compound; space group; system; method; remark; result
PbFCl-type BaFI; -; -2.25% uniaxial strain along [110]; PET-MAD-S 1.6 (machine-learned potential); doubtful: it relaxed to a cell whose proportions differ from the given one's by over 8%; "E(ε) − E(0) 1.820 meV/atom; σ (uniaxial, tension positive) -0.880 GPa"
lead zirconium tin oxide (Pb2ZrSnO6); Cm, monoclinic; +2.4% biaxial strain in the (001) plane; SevenNet-0+D3(BJ) (machine-learned potential); -; "E(ε) − E(0) 11.13 meV/atom; mean in-plane stress (negative in compression) 4.919 GPa"
phenacite-type Ge3N4; -; +1% uniaxial strain along [0001]; PET-MAD-S 1.6 (machine-learned potential); -; "E(ε) − E(0) 1.252 meV/atom; σ (uniaxial, tension positive) 3.357 GPa"
TiGaAl; I41md; +3% uniaxial strain along [001]; PET-OMAD-S (machine-learned potential); -; "E(ε) − E(0) 6.566 meV/atom; σ (uniaxial, tension positive) 4.534 GPa"
B1 AlN; -; -1% biaxial strain in the (001) plane; MEAM (force field); -; "E(ε) − E(0) 2.963 meV/atom; mean in-plane stress (negative in compression) -5.684 GPa"
wurtzite GaN; -; -3% biaxial strain in the (11-20) plane; DFT (PBE); -; "E(ε) − E(0) 25.97 meV/atom; mean in-plane stress (negative in compression) -11.51 GPa"
CdI2-type HfS2; -; -1% biaxial strain in the (0001) plane; PBE+D3(BJ); -; "E(ε) − E(0) 2.816 meV/atom; mean in-plane stress (negative in compression) -1.765 GPa"
RuRhCo6 intermetallic; Pmm2, orthorhombic; +1.8% shear strain between [010] and [001]; PET-OMat-S (machine-learned potential); -; "E(ε) − E(0) 1.128 meV/atom; τ 1.677 GPa"
La2O3; P-3m1; -2.4% biaxial strain in the (10-10) plane; DFT-LDA; -; "E(ε) − E(0) 8.712 meV/atom; mean in-plane stress (negative in compression) -3.691 GPa"
Mg2ZnO3; P-3m1; -1.5% uniaxial strain along [0001]; rigid-ion Morse (force field); -; "E(ε) − E(0) 1.803 meV/atom; σ (uniaxial, tension positive) -4.077 GPa"
GeSSe; -; sheet, +1.6% biaxial strain in its plane; RPBE+D3; -; "E(ε) − E(0) 5.661 meV/atom; average in-plane stress (tensile positive) 1.514 N/m"
ordered Cd0.5Zn0.5Cl2; -; sheet, +0.5% biaxial strain in its plane; DFT (PBE); -; "E(ε) − E(0) 0.022 meV/atom; average in-plane stress (tensile positive) 0.232 N/m"
Sc3CoC4; Immm; +2% biaxial strain in the (001) plane; PET-MAD-S 1.6 (machine-learned potential); -; "E(ε) − E(0) 9.237 meV/atom; mean in-plane stress (negative in compression) 6.534 GPa"
MnFe2 intermetallic; Fmmm, orthorhombic; +4.5% shear strain between [001] and [100]; MEAM (force field); -; "E(ε) − E(0) 6.758 meV/atom; τ 4.044 GPa"
Mg2Ag3In3; P-6m2; -2.4% biaxial strain in the (0001) plane; PET-OMat-S (machine-learned potential); -; "E(ε) − E(0) 4.099 meV/atom; mean in-plane stress (negative in compression) -1.421 GPa"
magnesium zinc oxide (Mg5Zn2O7); R-3m, rhombohedral; +3% uniaxial strain along [11-20]; DFT (PBEsol); -; "E(ε) − E(0) 6.482 meV/atom; σ (uniaxial, tension positive) 7.356 GPa"
cubic ZnS; -; -2.4% uniaxial strain along [110]; DFT (r2SCAN); -; "E(ε) − E(0) 3.839 meV/atom; σ (uniaxial, tension positive) -2.492 GPa"
GeSi3C3Sn; Pm, monoclinic; -0.8% biaxial strain in the (010) plane; PET-OMat-S (machine-learned potential); -; "E(ε) − E(0) 1.482 meV/atom; mean in-plane stress (negative in compression) -2.110 GPa"
PdNi3GeSi3; Pm; -0.75% biaxial strain in the (100) plane; PET-OMat-S (machine-learned potential); -; "E(ε) − E(0) 0.727 meV/atom; mean in-plane stress (negative in compression) -1.212 GPa"
ordered W0.5Mo0.5O3; P21/m, monoclinic; -0.5% biaxial strain in the (001) plane; SevenNet-0 (machine-learned potential); -; "E(ε) − E(0) 0.466 meV/atom; mean in-plane stress (negative in compression) -1.042 GPa"
niobium vanadium nitride (Nb2VN3); P-6m2, hexagonal; +2.4% biaxial strain in the (0001) plane; CHGNet 0.3.0 (machine-learned potential); -; "E(ε) − E(0) 11.78 meV/atom; mean in-plane stress (negative in compression) 7.366 GPa"
orthorhombic tridymite (SiO2); C2221, orthorhombic; +2% biaxial strain in the (001) plane; DFT (PBE); -; "E(ε) − E(0) 2.567 meV/atom; mean in-plane stress (negative in compression) 1.275 GPa"
ordered GaSb0.5As0.5; P-4m2, tetragonal; +3.38% shear strain between [100] and [001]; DFT-LDA; -; "E(ε) − E(0) 4.092 meV/atom; τ 1.562 GPa"
NbSSe; -; sheet, +1% biaxial strain in its plane; PET-OMat-S (machine-learned potential); -; "E(ε) − E(0) 2.498 meV/atom; average in-plane stress (tensile positive) 1.123 N/m"